First-principles data

compound & space group & functional & result \\
\hline
Cu$_2$Au$_2$Ga & C2/c, monoclinic & DFT-r2SCAN & real part of the dielectric function at 633 nm -17; imaginary permittivity ε″ at 633 nm 11 \\
CsRbTcO$_4$ & P2$_1$/m, monoclinic & DFT-r2SCAN & density-of-states mass of conduction electrons 20 m₀; conduction band effective density of states N$_c$ at room temperature 2.2e+21 per cm³; E(next same-spin CB) − E(lowest CB) 0.02 eV; m$_{dh}$* 18 m₀; effective density of states for holes at room temperature 2e+21 per cm³; ΔE to next VB (same spin) 0.00 eV \\
RbCeVO$_5$ & C2/c, monoclinic & DFT-r2SCAN & electron occupation of the 3d subshell per vanadium atom 2.9; occupied V 3d band center relative to the valence band maximum -2.98 eV; electron occupation of the 2p subshell per oxygen atom 4.7; occupied O 2p band center relative to the valence band maximum -1.83 eV \\
Y$_6$GeAs$_3$S$_2$ & C2/m, monoclinic & DFT-r2SCAN & Drude plasma frequency 3.18 eV; square root of the mean-square Fermi velocity 7.10 ×10⁵ m/s; electrical resistivity times electron MFP 36.8 ×10⁻¹⁶ Ω m²; smallest principal plasma frequency 2.72 eV; plasma frequency along the direction where it is highest 3.50 eV; ρ × λ (best axis) 31.2 ×10⁻¹⁶ Ω m² \\
C$_8$H$_{13}$ClN$_2$O$_4$Pd & P2$_1$/m, monoclinic & r²SCAN+rVV10 & mean Bader effective charge Q$_B$ of N -1.35 e; mean Bader effective charge Q$_B$ of H 0.10 e; mean Bader effective charge Q$_B$ of Pd 0.62 e; mean Bader effective charge Q$_B$ of C 0.22 e; mean Bader effective charge Q$_B$ of O -1.06 e; mean Bader effective charge Q$_B$ of Cl 3.30 e \\
Na$_3$Tl$_3$HgCl$_8$ & R-3m, rhombohedral & r²SCAN+rVV10 & heat of formation -1.5 eV atom⁻¹ \\
La3BiO6 & R-3 & DFT-r2SCAN & bulk modulus B$_0$ 120 GPa \\
KSb(SO$_4$)$_2$ & P2$_1$/c, monoclinic & DFT-r2SCAN & mean K Bader volume 19.5 Å3; mean Sb Bader volume 19.0 Å3; mean S Bader volume 3.6 Å3; mean O Bader volume 15.8 Å3 \\